Calculated properties

- trigonal Mo2S2SeTe (space group P3m1, trigonal), neutral S-site vacancy (site 2 of 2), 24-atom supercell, elemental reference states: PBE+D3(BJ) defect formation enthalpy ΔH_f 3.63 eV
- hexagonal boron arsenide (space group P63/mmc, hexagonal), free-standing 2D crystal, thickness 1 layer: rev-vdW-DF2 electron effective mass 0.16 m_0